When Ca2Be(SeO4)F4 (space group I-4m2, #119) is calculated with r2SCAN, the V/N is 12.9 Å3/atom.
We ran r2SCAN on Li24BeZn7P4 (space group P3m1, #156) and found that its V/N is 13.7 Å3/atom.
When Tb6Mg23 (space group Fm-3m, #225) is calculated with BEEF-vdW, the V/N is 25.1 Å3/atom.
When TaNbIr (space group Cmmm) is calculated with r2SCAN, the V/N is 16.7 Å3/atom.